Computed values

formula, case, functional, "O-O distance at the transition state, a bond that the reaction breaks [angstrom]", lower-bound estimate of the imaginary harmonic frequency at the transition state [cm^-1]
"Si(100)(2×1)-H, one H atop each dimer atom", "etch step H2O2(g) → H2O (near the surface, with no covalent bond to it) + O (on its neighbour Si and the site's own Si), with the surface's Si-Si (the named bond) parted (the first reaction of H2O2 near the Si-Si back bond of (*Si)SiF3; once the site has reacted with 2 HF), lateral cell area of 1.18 nm²", r²SCAN+rVV10, 1.69, 289